Simulation summary

HSE12 run on Sc2SSe2 (Immm), at 3 GPa finished: calculated band gap = 1.34 eV
LMBJ run on Mg3BAsO3 (P63/mmc) finished: calculated band gap = 1.95 eV
OFR2 run on V2GaC (R3m) finished: calculated band gap = 0.00 eV
HSE06+D3(BJ) run on ScOI (C2/m) finished: calculated band gap = 3.07 eV
LAK run on MnP-type IrSi (Pnma) finished: calculated band gap = 0.00 eV
DFT-HSE06 run on Cs2AuI (Cmcm) (remark: doubtful: it relaxed to a cell whose proportions differ from the given one's by over 8%) finished: calculated band gap = 2.20 eV
MS-B86bl run on ordered Ba0.5Sr0.5 (P63/mmc) finished: calculated band gap = 0.00 eV
r2SCAN+D4 run on HHgCl3 (P-1), at 3 GPa finished: calculated band gap = 2.92 eV
mBEEF run on Ge8SiC (Imm2) finished: calculated band gap = 0.00 eV
SCAN run on BaCa2Sb2 (P-3m1) finished: calculated band gap = 1.50 eV
DD-RSH-CAM run on Sr2TlInBr5Cl (P1) finished: calculated band gap = 5.54 eV
N12 run on Mg2Si (Fm-3m) (remark: doubtful: the gap is so narrow that the bands may be crossed or inverted) finished: calculated band gap = 0.04 eV [lab value: band gap = 0.77 eV (antifluorite, 0 K, indirect)]
HISS run on HfNiCuSi2 (I-4m2) finished: calculated band gap = 0.00 eV
PBEsol0 run on Cd2Zn4S3Te3 (P3m1) finished: calculated band gap = 1.35 eV
DFT-HSE06 run on Cd6S5Se (Pmm2) finished: calculated band gap = 1.87 eV
r2SCANh run on Fr2PtH2 (I4/mmm) finished: calculated band gap = 2.10 eV